Calculated properties

According to PBE, Bi₂GaIn (P3m1) has a lattice constant a of 4.690 Å, a lattice constant c of 7.732 Å, a density of 6.791 g/cm³ and a mean distance to the nearest neighbour of 2.843 Å.
At the PBEsol level, LaB₁₂Si (P4/mmm) shows a lattice constant a of 4.122 Å, a lattice constant c of 8.253 Å, a density of 3.514 g/cm³ and a mean distance to the nearest neighbour of 1.845 Å.
At the PBEsol level, InAlO3 (Pm-3m) (at 2 GPa) shows a lattice constant a of 3.665 Å, a density of 6.400 g/cm³, a mean distance to the nearest neighbour of 1.984 Å, a shortest distance from O to its first shell of neighbours of 1.833 Å, a longest distance from O to its first shell of neighbours of 1.833 Å and a change in volume of -0.978 %.
At the PBEsol level, Ti₂Si₃C₅ (P3m1) (+0.5% axial strain in the [0001] direction) shows a lattice constant a of 3.164 Å, a lattice constant c of 13.08 Å, a density of 3.514 g/cm³, a mean distance to the nearest neighbour of 1.922 Å, a shortest distance from Si to its first shell of neighbours of 1.867 Å and a longest distance from Si to its first shell of neighbours of 1.926 Å.